| crystal | space group | system | theory | remark | result | experiment |
|---|---|---|---|---|---|---|
| monoclinic Y$_{2}$H$_{2}$SeS$_{3}$ | No. 6 | - | rVV10 | - | lowest optical phonon at the zone centre (negative if imaginary) 60.64 cm⁻¹ | - |
| trigonal ZrSn$_{2}$Se$_{4}$Te$_{2}$ | No. 156 | -0.75% biaxial strain in the (0001) plane | r²SCAN+D3(BJ) | - | lowest optical phonon at the zone centre (negative if imaginary) 16.29 cm⁻¹ | - |
| trigonal RbHgAlF$_{6}$ | No. 149 | on the lattice of RbHgGaF6 | DFT-PBEsol | - | lowest optical phonon at the zone centre (negative if imaginary) 59.01 cm⁻¹ | - |
| Ag4Zn2Si2Se3S5 | P1 | +1.5% uniaxial strain along [100] | DFT-PBEsol | - | lowest optical phonon at the zone centre (negative if imaginary) 32.50 cm⁻¹; mean electronic relative permittivity 7.350; long-wavelength refractive index (mean over directions) 2.711 | - |
| cubic ZrV$_{4}$W | No. 216 | - | MACE-MPA-0 (machine-learned potential) | - | lowest optical phonon at the zone centre (negative if imaginary) 113.7 cm⁻¹ | - |
| 9R-ZnS | R3m | - | SG4 | - | lowest optical phonon at the zone centre (negative if imaginary) 57.07 cm⁻¹; mean electronic relative permittivity 5.981; long-wavelength refractive index (mean over directions) 2.446; birefringence (extraordinary less ordinary index) 0.016 | ZnS (phase not stated): electronic permittivity = 5.13 (single crystal, square of refractive index extrapolated to long wavelength, prism refraction), refractive index = 2.356 (298 K); ZnS (wurtzite, P63mc): size of the birefringence = 0.004 (single crystal, at 1400 nm) |
| rhombohedral In$_{5}$Al$_{3}$As$_{4}$Sb$_{4}$ | No. 160 | - | PET-OMat-S (machine-learned potential) | - | lowest optical phonon at the zone centre (negative if imaginary) 20.68 cm⁻¹ | - |
| monoclinic AlIn$_{3}$P$_{3}$Sb | No. 6 | +1.2% uniaxial strain along [100] | DFT-PBEsol | - | lowest optical phonon at the zone centre (negative if imaginary) 41.39 cm⁻¹ | - |
| Ag2HgSiS2Se2 | Fmm2 | - | DFT-r2SCAN | - | lowest optical phonon at the zone centre (negative if imaginary) 11.63 cm⁻¹ | - |
| rhombohedral SrNiAuAg | No. 160 | - | HSE12 | - | lowest optical phonon at the zone centre (negative if imaginary) 64.06 cm⁻¹ | - |
| triclinic InGaAs$_{2}$O$_{8}$ | No. 2 | - | DFT-PBEsol | - | lowest optical phonon at the zone centre (negative if imaginary) 105.5 cm⁻¹ | - |
| tetragonal Rb$_{2}$CdCl$_{2}$Br$_{2}$ | No. 139 | - | SOGGA | - | lowest optical phonon at the zone centre (negative if imaginary) 41.40 cm⁻¹; mean electronic relative permittivity 3.113; long-wavelength refractive index (mean over directions) 1.764; birefringence (extraordinary less ordinary index) 0.002 | - |
| rhombohedral RbCd$_{4}$P$_{2}$As | No. 166 | +1.5% biaxial strain in the (0001) plane | DFT-r2SCAN | - | lowest optical phonon at the zone centre (negative if imaginary) 35.66 cm⁻¹ | - |
| rhombohedral Sr$_{2}$CuZn | No. 160 | - | PET-MAD-S 1.6 (machine-learned potential) | - | lowest optical phonon at the zone centre (negative if imaginary) 68.87 cm⁻¹ | - |
| VPt5 | Cmmm | on the lattice of TiPt5 | SevenNet-0 (machine-learned potential) | - | lowest optical phonon at the zone centre (negative if imaginary) 49.19 cm⁻¹ | - |
| monoclinic KHS | No. 11 | - | DFT (LDA) | doubtful: it relaxed to a cell whose proportions differ from the given one's by over 8% | lowest optical phonon at the zone centre (negative if imaginary) 56.37 cm⁻¹ | - |